## Ni3Cu2Co2 (space group C2/m)
LDA results
total magnetic moment per atom: 0.7 μB/atom

## FeRh3Al2 (space group P4/mmm), -2.4% biaxial strain in the (001) plane
EV93 results
total magnetic moment per atom: 0.7 μB/atom

## cubic Laves phase YCo2 (space group Fd-3m)
LDA results
total magnetic moment per atom: 0.0 μB/atom
experiment: YCo2 (amorphous): saturation moment per atom 1.07 μB (approximate, moment per Co atom)

## Sr2CoPO6 (space group Fm-3m)
MS-B86bl results
total magnetic moment per atom: 0.4 μB/atom

## Fe4Co6MnPd5 (space group P-1)
HSE06 results
total magnetic moment per atom: 1.9 μB/atom

## CuOF (space group C2/m)
r2SCAN+D3(BJ) results
remark: doubtful
total magnetic moment per atom: 0.3 μB/atom

## MnFe5In4 (space group P4/mmm)
HSE12 results
total magnetic moment per atom: 1.8 μB/atom

## MnFe3Co2Ni2 (space group Amm2), at 15 GPa
PBEsol results
total magnetic moment per atom: 1.0 μB/atom

## IrNi5 (space group Cmmm)
PBEsol results
total magnetic moment per atom: 0.5 μB/atom

## Ru2Co2Ni3 (space group Cmmm), on the lattice of Fe2Co2Ni3
PBEsol results
total magnetic moment per atom: 0.6 μB/atom

## Fe6In2SnPb3 (space group Imm2), at 6 GPa
HSE06 results
remark: not the ground state
total magnetic moment per atom: 1.3 μB/atom

## CaCoNiGe2 (space group I-4m2)
HSE06 results
total magnetic moment per atom: 0.3 μB/atom